[BEEF-vdW] Co3Cu2AgIn2 (space group R3m): magnetic moment = 0.37 μB/atom
[HSE06] Co5In2Ni (space group R3m), +2% biaxial strain in the (10-10) plane: magnetic moment = 1.33 μB/atom
[MGGAC] Fe5PtCoNi3 (space group P4mm), +0.8% biaxial strain in the (001) plane: magnetic moment = 1.91 μB/atom
[vdW-DF-cx] Rb4RuO4 (space group C2/m): magnetic moment = 0.22 μB/atom
[r²SCAN] F6 In1 Ti1 (space group R-3m): magnetic moment = 0.11 μB/atom
[PBEsol] Ca2 Lu1 O6 Ru1 (space group P4/mmm): magnetic moment = 0.25 μB/atom
[PBEsol] Ho1 I1 O4 Y2 (space group P4/mmm), at the lattice parameters of HoBi2O4I: magnetic moment = 0.50 μB/atom
[BEEF-vdW] Co2 Fe1 Pd2 Pt4 (space group Cm): magnetic moment = 0.97 μB/atom
[PBEsol] La4 Ni3 O10 Pt1 (space group P-1), (001) biaxial strain, ε = -1%: magnetic moment = 0.16 μB/atom
[r²SCAN] Hf2MnCo3 (space group R-3m), -1.5% biaxial strain in the (0001) plane, other dimensions held: magnetic moment = 0.89 μB/atom
[rVV10] C10H14FeN4O12 (space group P-1): magnetic moment = 0.10 μB/atom
[PBEsol] Al1 Co4 Ge1 Mn2 (space group P4/mmm), uniaxial [001] strain of +3%, laterally clamped: magnetic moment = 1.13 μB/atom
[HSE12s] TiOsFeAl (space group F-43m), +3.6% biaxial strain in the (001) plane, other dimensions held: magnetic moment = 0.75 μB/atom
[PBEsol] Ag1 Co4 Ga2 Ni1 (space group R-3m): magnetic moment = 0.48 μB/atom
[HSEsol] Co5 P2 Y2 (space group P4/mmm): magnetic moment = 0.57 μB/atom
[r²SCAN] Ge2 Sm1 Zn2 (space group I4/mmm): magnetic moment = 1.21 μB/atom